{"formula": "reduced-density amorphous InGaZnO4 (ρ = 5.53 g cm⁻³)", "case": "In atom (neighbours O at 2.07, 2.15, 2.23, 2.24, 2.25 and 2.34 Å; nearest metal Ga at 3.09 Å; 4.01 Å from the defect) at an O vacancy (charge +1; the missing O was bonded to 2 In and 1 Zn; nearest metals In at 2.1 Å, In at 2.1 Å, Zn at 2.7 Å, Zn at 3.6 Å and Zn at 3.7 Å)", "xc": "LAK on r²SCAN geometries", "remark": "not checked against measurements; a learned potential made the glass; it may ionize in a larger cell; the isotropic part lacks core polarization; this form is never the stable one in HSE06", "isotropic hyperfine interaction with the indium-115 nucleus [MHz]": 58.0, "principal ¹¹⁵In hyperfine coupling constant of least magnitude [MHz]": 57.6, "second-strongest principal hyperfine coupling to the indium-115 nucleus [MHz]": 57.9, "principal ¹¹⁵In hyperfine coupling constant of greatest magnitude [MHz]": 58.4}